Computed values

formula, symmetry, system, method, remark, surface energy γ [J/m2]
tetragonal VCoNiSi6 (1 0 0), #107, 7.2 Å thick film, LDA, doubtful: it includes the strain energy of another functional's geometry, 1.8
antifluorite Na2Te (3 1 1), -, 8.7 Å thick film, LDA, -, 0.6
monoclinic Li2ZrO3 (0 1 0), #15, 4.5 Å thick film, PBE, -, 2.5
orthorhombic TiGe2 (0 1 0), #71, 3.5 Å thick film, PET-OMat-S (machine-learned potential), -, 1.0
tetragonal ordered Ta0.5Nb0.5C (1 1 0), #123, 4.5 Å thick film, PBEsol, -, 1.9
WGeSi, I4mm, "(100) surface, 8.1 Å film", MACE-MPA-0 (machine-learned potential), -, 2.3
3R-CaSi2, R-3m, "(10-11) surface, 12.9 Å film", r²SCAN, doubtful: it includes the strain energy of another functional's geometry, 1.1
tetragonal ordered InP0.2As0.8 (1 0 0), #82, 19.1 Å thick film, PBEsol, -, 0.8